Simulation summary

Within a mean-field microkinetic model on RPBE//rev-vdW-DF2 (worse than guessing on published processes), the Ir(C2H4)2Cp/(CH3)2NNH2 thermal ALD process for Ir on Ir(111) (doses: 10 Pa for 2 s then 100 Pa for 10 s, with 5 s purges) (remark: this model missed its lab check; the model has no sink for the precursor's carbon, so any that stays limits growth; no growth of Ir; that may be false, as this functional puts deposition too far uphill) is found to have a net Ir GPC at 300 °C of 0.00 atoms/nm² and a net Ir GPC at 400 °C of 0.00 atoms/nm².

Within a mean-field microkinetic model on optB88-vdW//rev-vdW-DF2 (worse than guessing on published processes), thermal ALD of IrSi on Si-terminated IrSi(011) (axes b < a < c) from Ir(EtCp)(cod), then SiH2I2 (doses: 10 Pa for 2 s then 100 Pa for 10 s, with 5 s purges, cod: 1,5-cyclooctadiene) (remark: this model missed its lab check; growth from the precursor alone may be false; the model has no sink for the precursor's carbon, so any that stays limits growth; some by-products' volatility is assumed; no growth of IrSi, with solid SiC favoured; that may be false, as this functional puts deposition too far uphill) is found to have a net Ir GPC at 100 °C of 0.00 atoms/nm², a net Si GPC at 100 °C of 0.00 atoms/nm², a net Ir GPC at 200 °C of 0.00 atoms/nm², a net Si GPC at 200 °C of 0.00 atoms/nm², a net Ir GPC at 300 °C of 0.00 atoms/nm² and a net Si GPC at 300 °C of 0.00 atoms/nm².